Relaxed structures from a DFT study of N substituting for O at the (110) twin boundary in monoclinic HfO2

They can include metastable forms and reference structures, such as a clean host or a free molecule. Learned potentials proposed many of the starting structures, and made any amorphous part.

A periodic cell (Hf108NO215, charge -1), relaxed in r2SCAN:
324
Lattice="9.7484 7.2311 0 -6.1364 7.2311 0 0 0 32.7046" pbc="T T T"
O -2.268 8.08 0.011
O 3.026 8.081 0.011
O 8.321 8.081 0.011
Hf -3.908 6.671 0.081
Hf 1.386 6.672 0.081
Hf 6.681 6.672 0.08
O 1.182 1.124 0.35
O 0.34 8.355 0.351
O 5.635 8.356 0.35
O -0.109 6.237 1.714
O 5.185 6.237 1.712
O -2.768 6.295 1.74
O 2.527 6.295 1.74
O 7.822 6.295 1.738
O 4.344 13.468 1.713
Hf -0.421 0.769 1.825
Hf -1.264 8 1.827
Hf 4.031 8.001 1.826
O 2.338 3.205 1.882
O 1.496 10.437 1.883
O 6.791 10.436 1.882
Hf -1.373 4.567 2.048
Hf 3.922 4.567 2.047
Hf 3.081 11.799 2.048
O -0.279 2.846 2.068
O -1.121 10.077 2.069
O 4.175 10.078 2.068
O 1.182 1.025 3.23
O 0.34 8.256 3.231
O 5.635 8.256 3.23
Hf -3.972 6.506 3.458
Hf 1.322 6.505 3.456
Hf 6.617 6.506 3.454
Hf 1.292 3.035 3.618
Hf 0.45 10.267 3.618
Hf 5.745 10.267 3.618
O -2.276 7.803 3.653
O 3.018 7.805 3.651
O 8.315 7.804 3.651
O -2.553 4.752 3.838
O 0.077 4.767 3.796
O 2.741 4.752 3.838
O 5.373 4.768 3.793
O 1.9 11.984 3.838
O 4.531 11.999 3.795
O -0.093 2.572 5.291
O 2.556 2.619 5.261
O -0.937 9.806 5.289
O 4.36 9.805 5.289
O 7.01 9.85 5.26
O 1.715 9.851 5.261
O 6.709 6.865 5.449
Hf -1.298 4.337 5.52
Hf 3.997 4.339 5.517
O -3.882 6.865 5.454
O 1.413 6.864 5.453
Hf 3.156 11.57 5.519
Hf -2.191 8.129 5.686
Hf 3.103 8.13 5.681
Hf 8.4 8.128 5.682
O -1.243 6.348 5.934
O 4.055 6.351 5.929
O 3.213 13.58 5.935
O 5.718 4.588 6.749
O 0.42 4.585 6.754
O 4.877 11.817 6.751
Hf 1.351 2.798 7.037
Hf 0.509 10.031 7.038
Hf 5.804 10.03 7.036
Hf -4.84 6.591 7.238
Hf 0.45 6.593 7.234
Hf 5.748 6.594 7.229
O -2.223 4.03 7.301
O 3.068 4.038 7.297
O 2.234 11.264 7.301
O 0.08 1.127 7.419
O -0.76 8.358 7.413
O 4.533 8.36 7.416
O -3.41 8.312 7.468
O 1.885 8.314 7.466
O 7.181 8.311 7.465
O -3.571 6.15 8.874
O -0.928 6.108 8.914
O 4.368 6.114 8.901
O 1.721 6.154 8.871
O 7.018 6.154 8.871
O 3.528 13.34 8.912
O 1.381 3.201 9.04
O 0.539 10.444 9.035
O 5.832 10.429 9.039
Hf -2.143 7.876 9.137
Hf 3.152 7.876 9.124
Hf 8.453 7.873 9.126
Hf -2.195 4.437 9.323
Hf 3.099 4.442 9.319
Hf 2.26 11.672 9.323
O -1.264 2.647 9.577
O -2.105 9.887 9.565
O 3.185 9.881 9.582
O 0.405 0.886 10.396
O -0.43 8.126 10.38
O 4.853 8.121 10.393
Hf -4.776 6.343 10.694
Hf 0.5 6.34 10.68
Hf 5.797 6.34 10.667
Hf 0.452 2.896 10.839
Hf -0.396 10.136 10.837
Hf 4.901 10.134 10.837
O -3.081 7.592 10.899
O 2.203 7.591 10.891
O 7.494 7.595 10.891
O -0.755 4.656 11.04
O 4.532 4.681 11.03
O 3.696 11.895 11.046
O -3.406 4.601 11.077
O 1.888 4.615 11.078
O 1.046 11.848 11.082
O -0.924 2.452 12.529
O 1.7 2.491 12.512
O -1.775 9.73 12.478
O 0.863 9.706 12.495
O 3.526 9.697 12.544
O 6.151 9.705 12.507
Hf -2.136 4.195 12.749
Hf 3.149 4.199 12.74
O -4.713 6.648 12.701
O 0.577 6.676 12.685
O 5.871 6.662 12.684
Hf 2.302 11.424 12.749
Hf -2.996 7.979 12.945
Hf 2.274 7.962 12.898
Hf 7.569 7.96 12.897
O -2.047 6.182 13.081
O 3.257 6.211 13.115
O 2.41 13.439 13.116
Hf 0.507 2.675 14.305
O -0.588 4.376 14.271
O 4.72 4.387 14.268
Hf -0.355 9.854 14.297
Hf 4.969 9.891 14.305
O 3.889 11.617 14.273
O -3.186 3.997 14.476
O 2.112 4.01 14.476
Hf -0.482 6.524 14.532
Hf 4.856 6.454 14.523
O 1.282 11.248 14.475
Hf 4.009 13.7 14.529
O -0.777 1.006 14.635
O -4.29 8.157 14.609
N -1.634 8.249 14.627
O 1.087 8.178 14.608
O 3.704 8.226 14.635
O 6.352 8.156 14.602
O -2.043 6.071 16.02
O 3.254 6.103 15.993
O 2.406 13.342 16.002
Hf -3.059 7.807 16.209
O -4.726 6.368 16.338
Hf 2.211 7.787 16.264
Hf 7.494 7.794 16.262
O 0.983 2.783 16.365
Hf -2.654 4.164 16.432
Hf 2.633 4.172 16.434
O 0.561 6.414 16.357
O 5.849 6.401 16.354
O 0.146 10.017 16.373
O 5.449 9.977 16.368
Hf 1.791 11.398 16.425
O -1.608 2.48 16.733
O 2.843 9.717 16.722
O -2.476 9.731 16.785
O -3.794 4.536 18.097
O -1.159 4.615 18.09
O 1.498 4.556 18.101
O 4.131 4.635 18.088
O 0.66 11.794 18.1
O 3.296 11.852 18.077
Hf -0.003 2.855 18.183
O -3.541 7.594 18.222
O 1.736 7.611 18.238
O 7.026 7.614 18.237
Hf -0.85 10.094 18.181
Hf 4.447 10.087 18.18
Hf -5.163 6.288 18.378
Hf 0.113 6.289 18.394
Hf 5.411 6.286 18.408
O -0.099 0.785 18.475
O -0.933 8.029 18.496
O 4.345 8.018 18.477
O -1.61 2.592 19.598
O -2.451 9.833 19.611
O 2.841 9.827 19.593
Hf -2.584 4.351 19.807
Hf 2.71 4.354 19.809
Hf 1.872 11.586 19.805
O 1.008 3.062 20.024
Hf -2.549 7.818 19.959
Hf 2.747 7.817 19.973
Hf 8.046 7.814 19.972
O 0.166 10.303 20.025
O 5.459 10.29 20.025
O -4.001 6.094 20.203
O -1.34 6.081 20.177
O 1.293 6.101 20.207
O 3.959 6.084 20.182
O 6.59 6.101 20.211
O 3.117 13.312 20.175
O -3.817 8.231 21.625
O 1.478 8.235 21.628
O 6.774 8.233 21.629
O -0.326 1.051 21.667
O -1.166 8.282 21.671
O 4.127 8.284 21.669
O -2.664 3.981 21.815
O 2.626 3.989 21.819
O 1.791 11.213 21.815
Hf -5.256 6.516 21.864
Hf 0.035 6.517 21.868
Hf 5.332 6.518 21.874
Hf 0.934 2.726 22.036
Hf 0.091 9.959 22.033
Hf 5.387 9.957 22.036
O -0.013 4.506 22.317
O 5.284 4.509 22.32
O 4.444 11.739 22.319
O -1.682 6.267 23.128
O 3.615 6.271 23.132
O 2.773 13.499 23.127
Hf -2.609 8.056 23.386
Hf 2.684 8.057 23.391
Hf 7.982 8.056 23.39
Hf -1.714 4.262 23.585
Hf 3.581 4.263 23.586
Hf 2.74 11.495 23.584
O -4.331 6.821 23.665
O 0.964 6.821 23.666
O 6.261 6.822 23.669
O -0.5 2.495 23.796
O 2.149 2.54 23.835
O -1.344 9.729 23.796
O 3.953 9.727 23.797
O 1.307 9.772 23.836
O 6.603 9.771 23.837
O -2.985 4.699 25.241
O 2.31 4.699 25.242
O 1.469 11.931 25.241
O -0.337 4.744 25.288
O 4.959 4.745 25.29
O 4.117 11.975 25.289
O -2.642 7.651 25.406
O 2.652 7.652 25.409
O 7.949 7.651 25.409
Hf 0.878 2.978 25.478
Hf 0.036 10.21 25.477
Hf 5.331 10.209 25.478
Hf -4.362 6.417 25.67
Hf 0.932 6.417 25.672
Hf 6.228 6.416 25.674
O 0.844 0.972 25.953
O 0.002 8.203 25.952
O 5.297 8.203 25.953
O -0.818 2.735 26.773
O -1.66 9.966 26.773
O 3.636 9.967 26.773
Hf -1.769 4.514 27.029
Hf 3.526 4.514 27.029
Hf 2.685 11.745 27.029
Hf -1.717 7.955 27.192
Hf 3.578 7.955 27.193
Hf 8.874 7.955 27.194
O 1.836 3.249 27.256
O 0.995 10.481 27.255
O 6.29 10.48 27.256
O -3.158 6.237 27.445
O -0.513 6.19 27.414
O 2.137 6.236 27.446
O 4.781 6.19 27.416
O 7.432 6.236 27.447
O 3.94 13.421 27.414
O 0.5 1.153 28.91
O -2.973 8.369 28.869
O -0.342 8.384 28.909
O 2.322 8.369 28.869
O 4.953 8.384 28.91
O 7.617 8.369 28.87
O -1.856 4.189 29.056
O 3.439 4.189 29.056
Hf -4.424 6.651 29.092
Hf 0.871 6.651 29.093
Hf 6.166 6.651 29.093
O 2.598 11.419 29.055
Hf 1.742 2.89 29.256
Hf 0.901 10.121 29.255
Hf 6.196 10.121 29.255
O 0.76 4.64 29.474
O 6.055 4.64 29.474
O 5.214 11.871 29.474
O -0.704 6.46 30.631
O 4.592 6.461 30.632
O 3.75 13.691 30.631
Hf -1.795 8.182 30.664
Hf 3.5 8.183 30.664
Hf 8.796 8.183 30.664
O -3.382 6.823 30.826
O 1.913 6.823 30.826
O 7.209 6.822 30.826
Hf -0.844 4.385 30.885
Hf 4.451 4.385 30.885
Hf 3.61 11.616 30.884
O 0.31 2.621 30.992
O 2.946 2.679 30.97
O -0.531 9.852 30.992
O 2.104 9.911 30.969
O 4.763 9.853 30.992
O 7.399 9.911 30.97
O 0.759 4.741 32.353
O 6.054 4.74 32.353
O 5.212 11.972 32.353
Hf 1.805 3.057 32.631
Hf 0.964 10.288 32.631
Hf 6.259 10.288 32.631
O -1.85 4.468 32.696
O 3.445 4.468 32.696
O 2.604 11.698 32.696

A periodic cell (Hf108NO215, charge -1), relaxed in r2SCAN:
324
Lattice="9.7484 7.2311 0 -6.1364 7.2311 0 0 0 32.7046" pbc="T T T"
O -2.265 8.077 0.012
O 3.03 8.077 0.013
O 8.323 8.079 0.011
Hf -3.907 6.67 0.085
Hf 1.389 6.67 0.088
Hf 6.682 6.671 0.085
O 1.183 1.123 0.351
O 0.342 8.354 0.352
O 5.636 8.355 0.352
O -0.108 6.235 1.715
O 5.187 6.235 1.714
O -2.766 6.293 1.741
O 2.528 6.295 1.746
O 7.824 6.294 1.741
O 4.346 13.466 1.713
Hf -0.42 0.768 1.828
Hf -1.261 7.998 1.829
Hf 4.032 7.999 1.831
O 2.337 3.207 1.883
O 1.495 10.438 1.884
O 6.789 10.438 1.885
O -0.279 2.844 2.069
Hf -1.372 4.566 2.052
Hf 3.922 4.567 2.051
O -1.121 10.076 2.07
O 4.173 10.075 2.072
Hf 3.082 11.797 2.051
O 1.185 1.023 3.23
O 0.343 8.255 3.231
O 5.638 8.255 3.231
Hf -3.97 6.504 3.459
Hf 1.323 6.505 3.467
Hf 6.619 6.504 3.458
Hf 1.293 3.034 3.621
Hf 0.451 10.265 3.621
Hf 5.746 10.265 3.624
O -2.273 7.8 3.654
O 3.021 7.801 3.658
O 8.316 7.802 3.653
O -2.552 4.75 3.842
O 0.078 4.765 3.797
O 2.743 4.75 3.841
O 5.373 4.766 3.795
O 1.901 11.982 3.84
O 4.532 11.997 3.796
O -0.092 2.57 5.291
O 2.558 2.614 5.259
O -0.933 9.802 5.291
O 1.716 9.85 5.263
O 4.36 9.803 5.294
O 7.01 9.848 5.265
Hf -1.296 4.338 5.526
Hf 3.999 4.335 5.521
O -3.881 6.862 5.453
O 1.411 6.865 5.462
O 6.709 6.864 5.453
Hf 3.157 11.567 5.522
Hf -2.187 8.124 5.688
Hf 3.102 8.126 5.69
Hf 8.399 8.128 5.684
O -1.241 6.346 5.936
O 4.053 6.346 5.939
O 3.213 13.579 5.936
O 0.426 4.583 6.752
O 5.72 4.586 6.751
O 4.877 11.816 6.755
Hf 1.352 2.795 7.037
Hf 0.51 10.026 7.04
Hf 5.805 10.029 7.046
Hf -4.841 6.59 7.236
Hf 5.749 6.59 7.235
O -2.222 4.026 7.307
O 3.077 4.02 7.3
Hf 0.454 6.586 7.259
O 2.232 11.263 7.303
O 0.08 1.124 7.42
O -0.762 8.359 7.421
O 4.535 8.355 7.421
O -3.409 8.305 7.467
O 1.884 8.32 7.473
O 7.181 8.31 7.468
O -0.943 6.104 8.898
O 1.749 6.148 8.86
O 4.382 6.106 8.916
O -3.581 6.15 8.883
O 7.021 6.155 8.877
O 3.528 13.34 8.915
O 1.376 3.196 9.036
O 0.535 10.442 9.041
O 5.83 10.434 9.048
Hf -2.137 7.87 9.132
Hf 3.154 7.867 9.128
Hf 8.451 7.875 9.127
Hf -2.195 4.442 9.329
Hf 3.098 4.442 9.318
Hf 2.261 11.668 9.324
O -1.266 2.645 9.579
O -2.114 9.879 9.586
O 3.189 9.881 9.585
O 0.403 0.888 10.4
O -0.442 8.129 10.38
O 4.861 8.117 10.402
Hf -4.794 6.336 10.68
Hf 5.803 6.333 10.677
Hf 0.448 2.904 10.835
Hf 0.511 6.35 10.756
Hf -0.395 10.126 10.836
Hf 4.895 10.125 10.85
O -3.089 7.583 10.907
O 2.21 7.617 10.889
O 7.499 7.597 10.898
O -0.777 4.648 11.046
O 4.54 4.662 11.047
O 3.691 11.899 11.048
O -3.414 4.61 11.095
O 1.899 4.591 11.069
O 1.053 11.848 11.081
O 1.696 2.483 12.516
O -1.773 9.703 12.548
O 0.859 9.737 12.513
O 6.164 9.707 12.516
O -0.92 2.471 12.555
O 3.543 9.723 12.564
Hf 3.147 4.204 12.744
N 0.597 6.626 12.743
O 5.905 6.65 12.697
O -4.725 6.667 12.697
Hf 2.308 11.419 12.748
Hf -2.149 4.196 12.753
Hf 2.224 7.895 12.913
Hf -3.013 7.959 12.91
Hf 7.584 7.957 12.901
O 3.327 6.203 13.099
O 2.428 13.439 13.122
O -2.087 6.19 13.168
Hf 0.515 2.669 14.314
O 4.704 4.376 14.305
Hf -0.319 9.891 14.307
Hf 4.958 9.887 14.304
O 3.856 11.614 14.329
O -0.633 4.352 14.367
O -3.226 4.031 14.473
O 2.091 4.031 14.474
Hf -0.419 6.467 14.509
Hf 4.873 6.457 14.525
O 1.244 11.288 14.472
Hf 4.015 13.696 14.534
O -0.752 1 14.641
O -4.232 8.166 14.609
O -1.6 8.235 14.644
O 6.368 8.165 14.605
O 3.718 8.214 14.658
O 1.083 8.253 14.674
O 3.27 6.098 15.999
O 2.407 13.356 16.011
O -2.058 6.121 16.063
Hf -3.091 7.803 16.274
Hf 2.237 7.795 16.275
Hf 7.498 7.807 16.272
O 1.018 2.747 16.375
Hf -2.631 4.174 16.41
Hf 2.65 4.175 16.425
O -4.748 6.419 16.361
O 0.594 6.392 16.351
O 5.864 6.402 16.361
O 0.145 10.048 16.375
O 5.475 9.972 16.373
Hf 1.8 11.416 16.421
O -1.589 2.487 16.729
O -2.442 9.726 16.732
O 2.852 9.735 16.721
O -3.778 4.556 18.081
O -1.141 4.612 18.085
O 1.513 4.55 18.093
O 4.143 4.625 18.086
O 0.675 11.801 18.104
O 3.306 11.855 18.08
Hf 0.01 2.852 18.181
O -3.585 7.643 18.247
O 1.714 7.643 18.242
O 7.008 7.64 18.245
Hf -0.838 10.094 18.182
Hf 4.46 10.09 18.169
Hf -5.177 6.287 18.404
Hf 0.117 6.291 18.38
Hf 5.415 6.288 18.404
O -0.119 0.782 18.476
O -0.957 8.021 18.466
O 4.328 8.014 18.452
O -1.598 2.599 19.603
O -2.441 9.834 19.605
O 2.857 9.832 19.599
Hf -2.576 4.352 19.797
Hf 2.715 4.355 19.806
Hf 1.88 11.584 19.806
O 1.019 3.058 20.021
Hf -2.544 7.821 19.969
Hf 2.748 7.822 19.968
Hf 8.045 7.82 19.972
O 0.178 10.292 20.02
O 5.471 10.291 20.012
O -3.997 6.096 20.204
O -1.337 6.086 20.169
O 1.295 6.101 20.196
O 3.96 6.089 20.174
O 6.592 6.104 20.209
O 3.119 13.314 20.176
O -3.813 8.233 21.627
O 1.481 8.234 21.625
O 6.776 8.237 21.63
O -0.322 1.051 21.668
O -1.163 8.283 21.666
O 4.131 8.284 21.665
O -2.665 3.987 21.81
O 2.627 3.991 21.817
O 1.788 11.218 21.817
Hf -5.254 6.517 21.87
Hf 0.039 6.517 21.863
Hf 5.335 6.519 21.871
Hf 0.936 2.728 22.035
Hf 0.094 9.96 22.034
Hf 5.39 9.96 22.029
O -0.013 4.507 22.309
O 5.283 4.507 22.311
O 4.442 11.738 22.311
O -1.678 6.269 23.124
O 3.618 6.271 23.129
O 2.777 13.501 23.129
Hf -2.606 8.056 23.39
Hf 2.687 8.057 23.389
Hf 7.983 8.057 23.391
Hf -1.714 4.264 23.581
Hf 3.582 4.264 23.584
Hf 2.741 11.494 23.585
O -4.327 6.819 23.666
O 0.967 6.819 23.662
O 6.264 6.819 23.666
O -0.5 2.498 23.793
O 2.15 2.541 23.834
O -1.341 9.729 23.793
O 3.954 9.728 23.792
O 1.308 9.771 23.834
O 6.603 9.774 23.832
O -2.983 4.699 25.239
O 2.311 4.699 25.24
O 1.47 11.93 25.24
O -0.335 4.744 25.285
O 4.96 4.744 25.287
O 4.119 11.975 25.287
O -2.641 7.651 25.407
O 2.652 7.652 25.406
O 7.948 7.653 25.408
Hf 0.878 2.978 25.478
Hf 0.037 10.209 25.478
Hf 5.332 10.209 25.477
Hf -4.361 6.416 25.673
Hf 0.933 6.416 25.671
Hf 6.228 6.416 25.674
O 0.845 0.971 25.95
O 0.003 8.202 25.95
O 5.297 8.202 25.949
O -0.817 2.735 26.77
O -1.66 9.966 26.77
O 3.635 9.966 26.769
Hf -1.768 4.513 27.028
Hf 3.526 4.513 27.029
Hf 2.686 11.744 27.029
Hf -1.716 7.954 27.194
Hf 3.579 7.954 27.193
Hf 8.874 7.954 27.194
O 1.836 3.25 27.255
O 0.995 10.481 27.255
O 6.29 10.48 27.254
O -3.157 6.236 27.445
O -0.512 6.189 27.412
O 2.137 6.236 27.444
O 4.782 6.189 27.413
O 7.432 6.236 27.445
O 3.941 13.421 27.413
O 0.5 1.153 28.908
O -2.972 8.368 28.869
O -0.341 8.384 28.907
O 2.323 8.367 28.869
O 4.954 8.383 28.907
O 7.618 8.368 28.869
O -1.854 4.185 29.054
O 3.441 4.186 29.055
Hf -4.424 6.65 29.093
Hf 0.871 6.65 29.093
Hf 6.165 6.65 29.093
O 2.599 11.416 29.055
Hf 1.743 2.889 29.256
Hf 0.902 10.12 29.256
Hf 6.196 10.12 29.255
O 0.762 4.639 29.474
O 6.057 4.639 29.474
O 5.216 11.871 29.474
O -0.709 6.458 30.624
O 4.587 6.458 30.626
O 3.745 13.689 30.626
Hf -1.795 8.182 30.666
Hf 3.499 8.181 30.666
Hf 8.795 8.182 30.665
O -3.386 6.826 30.827
O 1.908 6.827 30.828
O 7.204 6.826 30.827
Hf -0.843 4.383 30.886
Hf 4.452 4.383 30.886
Hf 3.611 11.614 30.886
O 0.311 2.62 30.992
O 2.946 2.68 30.971
O -0.531 9.851 30.992
O 2.105 9.91 30.971
O 4.765 9.85 30.992
O 7.4 9.91 30.97
O 0.759 4.741 32.352
O 6.054 4.74 32.352
O 5.213 11.971 32.352
Hf 1.805 3.058 32.633
Hf 0.964 10.288 32.633
Hf 6.26 10.288 32.633
O -1.848 4.466 32.697
O 3.444 4.469 32.697
O 2.605 11.697 32.697

A periodic cell (Hf108NO215, charge -1), relaxed in r2SCAN:
324
Lattice="9.7484 7.2311 0 -6.1364 7.2311 0 0 0 32.7046" pbc="T T T"
Hf 1.312 3.037 0.031
Hf 0.47 10.268 0.031
Hf 5.765 10.268 0.03
Hf -3.958 6.51 0.189
Hf 1.337 6.51 0.188
Hf 6.631 6.51 0.188
O 1.193 1.026 0.407
O 0.351 8.258 0.407
O 5.646 8.257 0.407
O -0.261 2.85 1.587
Hf -1.362 4.568 1.609
Hf 3.933 4.568 1.61
O -1.102 10.081 1.588
O 4.192 10.081 1.587
Hf 3.092 11.799 1.609
Hf -0.409 0.77 1.825
O 2.352 3.203 1.766
Hf -1.25 8.001 1.825
Hf 4.044 8.001 1.825
O 1.511 10.434 1.766
O 6.805 10.435 1.766
O -0.098 6.239 1.926
O 5.197 6.239 1.925
O -2.756 6.297 1.898
O 2.539 6.297 1.898
O 7.834 6.297 1.898
O 4.356 13.47 1.925
O 1.198 1.122 3.286
O 0.357 8.353 3.286
O 5.652 8.353 3.285
Hf -3.897 6.667 3.562
Hf 1.398 6.667 3.564
Hf 6.692 6.667 3.562
O -2.249 8.061 3.641
O 3.046 8.06 3.641
O 8.341 8.062 3.64
Hf 1.793 3.062 3.721
O -1.867 4.482 3.66
O 3.427 4.482 3.661
Hf 0.951 10.293 3.72
Hf 6.246 10.293 3.72
O 2.585 11.713 3.66
O 0.742 4.744 3.994
O 6.036 4.744 3.993
O 5.195 11.975 3.993
O 0.299 2.615 5.355
O 2.934 2.677 5.378
O -0.543 9.846 5.354
O 4.752 9.846 5.354
O 2.092 9.908 5.376
O 7.387 9.908 5.377
Hf -0.858 4.381 5.476
Hf 4.437 4.38 5.476
O -3.412 6.836 5.527
O 1.881 6.838 5.529
O 7.177 6.837 5.526
Hf 3.596 11.611 5.475
O -0.737 6.45 5.745
O 4.558 6.45 5.743
Hf -1.81 8.18 5.703
Hf 3.484 8.18 5.703
Hf 8.78 8.18 5.701
O 3.717 13.681 5.743
O 0.752 4.637 6.87
O 6.047 4.637 6.869
O 5.206 11.868 6.869
Hf 1.727 2.883 7.102
Hf 0.885 10.114 7.099
Hf 6.181 10.114 7.101
O -1.866 4.171 7.303
O 3.428 4.172 7.303
Hf -4.447 6.648 7.267
Hf 0.847 6.647 7.272
Hf 6.142 6.648 7.266
O 2.587 11.402 7.302
O 0.476 1.152 7.445
O -0.366 8.383 7.447
O 4.929 8.384 7.446
O -2.997 8.365 7.49
O 2.297 8.366 7.492
O 7.593 8.366 7.489
O -3.182 6.228 8.909
O -0.538 6.181 8.942
O 2.112 6.229 8.914
O 4.758 6.182 8.94
O 7.408 6.23 8.907
O 3.917 13.412 8.94
O 1.804 3.248 9.099
O 0.963 10.48 9.096
O 6.258 10.479 9.098
Hf -1.743 7.945 9.172
Hf 3.551 7.947 9.172
Hf 8.848 7.948 9.169
Hf -1.794 4.507 9.335
Hf 3.498 4.508 9.335
Hf 2.659 11.739 9.331
O -0.85 2.725 9.59
O -1.694 9.956 9.59
O 3.603 9.958 9.592
O 0.821 0.964 10.398
O -0.022 8.196 10.403
O 5.273 8.197 10.401
Hf -4.389 6.407 10.689
Hf 0.906 6.409 10.704
Hf 6.2 6.407 10.686
Hf 0.848 2.969 10.885
Hf 0.006 10.203 10.878
Hf 5.303 10.202 10.883
O -2.668 7.635 10.954
O 2.627 7.64 10.953
O 7.921 7.64 10.95
O -3.016 4.687 11.116
O -0.368 4.735 11.073
O 2.28 4.688 11.119
O 4.928 4.736 11.069
O 1.439 11.928 11.112
O 4.086 11.968 11.072
O 2.115 2.525 12.52
O 1.277 9.773 12.511
O 6.565 9.761 12.528
O -0.533 2.48 12.562
O -1.371 9.712 12.565
O 3.921 9.721 12.566
O -4.371 6.807 12.692
O 0.937 6.807 12.703
O 6.224 6.815 12.688
Hf 3.548 4.247 12.781
Hf -1.746 4.261 12.785
Hf 2.703 11.484 12.773
Hf -2.637 8.035 12.98
Hf 2.652 8.045 12.978
Hf 7.945 8.05 12.97
O -1.73 6.251 13.236
O 3.581 6.254 13.236
O 2.737 13.491 13.231
O 5.244 4.499 14.05
O -0.057 4.487 14.053
O 4.391 11.723 14.069
Hf 0.896 2.712 14.329
Hf 0.052 9.937 14.318
Hf 5.34 9.938 14.329
O -2.721 3.975 14.547
O 2.596 3.951 14.541
Hf -5.3 6.508 14.491
Hf 0.026 6.507 14.539
Hf 5.295 6.508 14.491
O 1.735 11.225 14.535
O -0.373 1.037 14.703
O -3.859 8.211 14.728
O 6.734 8.224 14.731
O -1.21 8.276 14.71
O 1.447 8.28 14.708
O 4.082 8.266 14.697
O -4.064 6.098 16.175
O -1.415 6.095 16.2
N 1.278 6.112 16.18
O 3.974 6.102 16.213
O 6.559 6.111 16.167
O 3.075 13.324 16.208
O 0.977 2.998 16.346
O 0.135 10.261 16.338
Hf -2.608 7.833 16.402
Hf 2.654 7.765 16.396
Hf 7.986 7.81 16.396
O 5.432 10.234 16.354
Hf -2.619 4.341 16.545
Hf 2.633 4.403 16.534
Hf 1.836 11.556 16.537
O -1.63 2.587 16.759
O -2.48 9.829 16.766
O 2.813 9.818 16.769
Hf 0.106 6.279 17.922
O -0.248 0.739 18.027
Hf -5.225 6.272 17.971
Hf 5.369 6.275 17.965
O -1.088 7.984 18.004
O -3.695 7.68 18.121
O 6.893 7.694 18.116
O 4.187 7.958 18.07
Hf -0.042 2.847 18.185
O -3.838 4.546 18.232
O 1.58 7.757 18.151
Hf -0.902 10.074 18.164
Hf 4.393 10.061 18.182
O 0.616 11.784 18.224
O 1.445 4.503 18.261
O -1.198 4.606 18.264
O 4.084 4.621 18.279
O 3.255 11.838 18.275
O -1.658 2.515 19.649
O -2.503 9.743 19.651
O 2.798 9.761 19.678
Hf -2.692 4.208 19.893
Hf 2.598 4.205 19.906
Hf 1.747 11.441 19.901
O 0.943 2.799 20.019
O -4.635 6.313 20.028
O 0.694 6.295 20.038
O 5.963 6.312 20.028
Hf -3.024 7.783 20.043
Hf 2.283 7.778 20.039
Hf 7.565 7.784 20.041
O 0.086 10.082 20.007
O 5.402 10.054 20.003
O -1.96 6.103 20.348
O 2.492 13.336 20.347
O 3.343 6.094 20.363
O -0.7 1.005 21.711
O -4.169 8.164 21.712
O -1.536 8.237 21.705
O 1.126 8.184 21.701
O 3.763 8.236 21.716
O 6.42 8.172 21.706
Hf -0.37 6.469 21.799
Hf 4.916 6.467 21.817
Hf 4.073 13.701 21.819
O -3.112 4.003 21.875
O 2.181 3.997 21.886
O 1.337 11.242 21.883
Hf -0.278 9.903 22.046
Hf 5.017 9.905 22.045
Hf 0.564 2.668 22.053
O -0.484 4.409 22.151
O 4.81 4.411 22.162
O 3.97 11.644 22.156
O -2 6.215 23.223
O 3.293 6.215 23.23
O 2.452 13.448 23.227
Hf -2.967 7.967 23.434
Hf 2.323 7.972 23.43
Hf 7.617 7.972 23.434
Hf -2.09 4.209 23.606
Hf 3.204 4.205 23.613
Hf 2.361 11.438 23.611
O -4.679 6.694 23.66
O 0.617 6.697 23.652
O 5.912 6.697 23.66
O -0.885 2.461 23.817
O -1.724 9.689 23.816
O 0.91 9.713 23.849
O 3.569 9.694 23.815
O 6.203 9.713 23.845
O 1.752 2.476 23.853
O -3.366 4.621 25.265
O 1.928 4.622 25.267
O -0.715 4.671 25.305
O 4.58 4.67 25.308
O 1.087 11.854 25.267
O 3.738 11.903 25.308
O -3.047 7.593 25.448
O 2.245 7.598 25.445
O 7.54 7.598 25.449
Hf 0.49 2.904 25.509
Hf -0.351 10.135 25.508
Hf 4.943 10.136 25.507
Hf -4.751 6.348 25.672
Hf 0.544 6.349 25.666
Hf 5.839 6.348 25.672
O 0.445 0.896 25.965
O -0.397 8.128 25.962
O 4.897 8.128 25.962
O -1.233 2.657 26.765
O -2.075 9.887 26.764
O 3.22 9.888 26.764
Hf -2.161 4.445 27.029
Hf 3.134 4.445 27.03
Hf 2.292 11.676 27.03
Hf -2.108 7.882 27.222
Hf 3.185 7.883 27.22
Hf 8.481 7.882 27.222
O 1.412 3.211 27.307
O 0.57 10.442 27.307
O 5.865 10.442 27.306
O -0.895 6.115 27.433
O 4.399 6.116 27.434
O 3.557 13.346 27.436
O -3.541 6.16 27.475
O 1.753 6.162 27.471
O 7.048 6.161 27.474
O 0.108 1.132 28.929
O -3.381 8.318 28.88
O 1.914 8.318 28.88
O 7.209 8.318 28.88
O -0.733 8.363 28.928
O 4.562 8.363 28.928
O -2.197 4.039 29.047
O 3.098 4.04 29.048
O 2.256 11.271 29.048
Hf -4.815 6.597 29.116
Hf 0.48 6.597 29.115
Hf 5.774 6.598 29.116
Hf 1.376 2.805 29.313
Hf 0.535 10.036 29.313
Hf 5.829 10.036 29.312
O 0.446 4.591 29.592
O 5.74 4.591 29.592
O 4.899 11.822 29.593
O -1.214 6.355 30.415
O 4.081 6.355 30.416
O 3.239 13.586 30.416
Hf -2.167 8.132 30.67
Hf 3.127 8.133 30.669
Hf 8.422 8.133 30.67
Hf -1.274 4.343 30.835
Hf 4.021 4.343 30.836
Hf 3.18 11.574 30.836
O -3.856 6.866 30.894
O 1.439 6.866 30.893
O 6.734 6.866 30.894
O -0.072 2.578 31.055
O 2.577 2.625 31.087
O -0.914 9.809 31.055
O 4.381 9.809 31.055
O 1.735 9.856 31.087
O 7.03 9.856 31.086
O -2.531 4.752 32.513
O 2.764 4.752 32.514
O 1.923 11.983 32.514
O 0.099 4.767 32.553
O 5.394 4.766 32.553
O 4.552 11.998 32.553
O -2.263 7.813 32.697
O 3.032 7.813 32.697
O 8.327 7.813 32.697
